First-principles data

| compound | space group | system | functional | softest optical mode frequency at q = 0 (negative if unstable) [cm⁻¹] |
|---|---|---|---|---|
| ordered Al0.5InGa0.5O3 | No. 146 | in the ScIn2GaO6 lattice | DFT-PBE | 103.8 |
| TaCo2Ag | No. 225 | - | DFT-PBE | 153.3 |
| BN | No. 187 | - | GFN1-xTB (tight binding) | 10.76 |
| MoSiC2 | No. 186 | - | SevenNet-l3i5 (machine-learned potential) | 52.93 |